Simulation summary

## SrLaNiH5 [P21/m]
r2SCAN with the gap of HSE06, with independent particles results
thin-film extinction coefficient (k) at λ = 193 nm: 1.41
refractive index n of the film at 193 nm: 1.98

## NaSrCaGeN3 [C2/m]
r2SCAN with the gap of HSE06, with independent particles results
thin-film extinction coefficient (k) at λ = 193 nm: 1.22
refractive index n of the film at 193 nm: 2.14

## A15 Ta3Ge [Pm-3n]
r2SCAN, with independent particles results
thin-film extinction coefficient (k) at λ = 193 nm: 2.48
refractive index n of the film at 193 nm: 1.95
thickness for OD 3 at 193 nm: 42 nm

## GaOs$_4$Ge$_3$ [R3, No. 146]
r2SCAN+rVV10, with independent particles results
thin-film extinction coefficient (k) at λ = 193 nm: 2.48
refractive index n of the film at 193 nm: 3.13
thickness for OD 3 at 193 nm: 40 nm

## Ge$_2$As$_2$S$_7$ [Pna2$_1$, No. 33]
r2SCAN with the gap of HSE06, with independent particles results
thin-film extinction coefficient (k) at λ = 193 nm: 1.26
refractive index n of the film at 193 nm: 2.36

## InBiS$_2$ [C2/m, No. 12]
r2SCAN+rVV10, with independent particles results
thin-film extinction coefficient (k) at λ = 193 nm: 1.69
refractive index n of the film at 193 nm: 1.85

## RuBe3 [Pmmn]
r2SCAN, with independent particles results
thin-film extinction coefficient (k) at λ = 193 nm: 1.93
refractive index n of the film at 193 nm: 1.63
thickness for OD 3 at 193 nm: 56 nm

## Pt$_6$HfSc [Fm$\bar{3}$m, No. 225]
r2SCAN, with independent particles results
thin-film extinction coefficient (k) at λ = 193 nm: 2.07
refractive index n of the film at 193 nm: 1.37